crystal  space group  method  bulk modulus [GPa]
MnPd3Zn2  P2/m  r2SCAN  153
GaHf2GeTe2  P6_3/mmc, no. 194  r²SCAN+rVV10  61
Rh2Pd2HgGa3  P4/mmm, no. 123  r2SCAN  161
Zr3Fe  Pnma  PBEsol  112
kesterite AgCuZnSnSe4  -  r²SCAN+rVV10  62
Sm2HfN3  C2/m, no. 12  r2SCAN  194
Sb4Se3S3  Pmc2_1, no. 26  r²SCAN+rVV10  30
LiMg4AlV4O10  P-1, no. 2  r²SCAN+U  170
Cs2SrP2O6  R-3m  r2SCAN  62
Ga8Al8GeSi3Sb8Te4  P222  r²SCAN+rVV10  57
CsSc4Zr3N8  R-3m, no. 166  r2SCAN  176
Ti2GeO6  I4/m, no. 87  r2SCAN  166
BaSiP2  C2/c  r2SCAN  58
α-manganese pyrovanadate  -  r²SCAN+U  85
ScZr2Cu2  I4/mmm, no. 139  PBEsol  107
Ba3(BO3)P  P6_3/mmc, no. 194  r2SCAN  49